Simulation summary

Formula & Space group & Theory & Result & measured \\
\hline
Ta3 Zr2 & R3̄m, rhombohedral & GGA-PBEsol & formation energy per atom 0.1 eV per atom & - \\
diamond cubic tin & - & GGA-PBE & ρ_calc 5.348 g/cm3; average distance from each atom to its closest neighbor 2.882 Å; a 6.656 Å; average of the 4 shortest interatomic distances from the Sn site 2.882 Å & density 5.765 g/cm³ (gray tin), a = 6.49 Å (α (grey, cubic)) \\